Simulation summary

Compound; System; Theory; Remark; E_seg at the most favorable segregation site, relative to a substitutional site in bulk Mo (negative if bound) [eV]
Ta at the Σ3 (111)[1-10] symmetric tilt grain boundary in bcc Mo; one solute atom per 0.69 nm²; r²SCAN; this method missed its lab check; 0.02